formula, symmetry, functional, bulk modulus K [GPa]
Al5P2As3, "Cm, no. 8", PET-OMAD-S (machine-learned potential), 74
TiHfSb, "I4mm, no. 107", DFT-PBEsol, 124